gaseous SiF(OH)2, name: fluorodihydroxosilicon; ωB97M-V//ωB97X-D3(BJ); Si 3s share of the extra electron's orbital in the relaxed anion: 36 %; Si 3p share of the extra electron's orbital in the relaxed anion: 34 %; O 2p share of the extra electron's orbital in the relaxed anion: 11 %; H 1s share of the extra electron's orbital in the relaxed anion: 6 %; F 2p share of the extra electron's orbital in the relaxed anion: 5 %; share of the extra electron's orbital in the relaxed anion that lies outside the free atoms' occupied shells: 5 %
gaseous SiF2(OH), name: difluoro(hydroxo)silicon; ωB97M-V//ωB97X-D3(BJ); Si 3s share of the extra electron's orbital in the relaxed anion: 41 %; Si 3p share of the extra electron's orbital in the relaxed anion: 33 %; F 2p share of the extra electron's orbital in the relaxed anion: 13 %; share of the extra electron's orbital in the relaxed anion that lies outside the free atoms' occupied shells: 5 %; root-mean-square radius of the extra electron's orbital in the relaxed anion: 1.6 Å
gaseous SiCl2I, name: dichloroiodosilyl radical; ωB97M-V//ωB97X-D3(BJ); Si 3s share of the extra electron's orbital in the relaxed anion: 27 %; Si 3p share of the extra electron's orbital in the relaxed anion: 26 %; I 5p share of the extra electron's orbital in the relaxed anion: 24 %; Cl 3p share of the extra electron's orbital in the relaxed anion: 20 %; root-mean-square radius of the extra electron's orbital in the relaxed anion: 2.2 Å
gaseous SiFCl2, name: dichlorofluorosilyl radical; ωB97M-V//ωB97X-D3(BJ); Si 3s share of the extra electron's orbital in the relaxed anion: 35 %; Cl 3p share of the extra electron's orbital in the relaxed anion: 28 %; Si 3p share of the extra electron's orbital in the relaxed anion: 28 %; F 2p share of the extra electron's orbital in the relaxed anion: 6 %; root-mean-square radius of the extra electron's orbital in the relaxed anion: 1.9 Å
gaseous SiF2Br, name: bromodifluorosilyl radical; ωB97M-V//ωB97X-D3(BJ); Si 3s share of the extra electron's orbital in the relaxed anion: 35 %; Si 3p share of the extra electron's orbital in the relaxed anion: 26 %; Br 4p share of the extra electron's orbital in the relaxed anion: 24 %; F 2p share of the extra electron's orbital in the relaxed anion: 11 %; root-mean-square radius of the extra electron's orbital in the relaxed anion: 2.0 Å
gaseous SiF3(OH), name: trifluoro(hydroxy)silane; ωB97M-V//ωB97X-D3(BJ) (remark: the ion is at best metastable); Si 3s share of the extra electron's orbital in the relaxed anion: 33 %; Si 3p share of the extra electron's orbital in the relaxed anion: 29 %; F 2p share of the extra electron's orbital in the relaxed anion: 18 %; share of the extra electron's orbital in the relaxed anion that lies outside the free atoms' occupied shells: 12 %; root-mean-square radius of the extra electron's orbital in the relaxed anion: 1.8 Å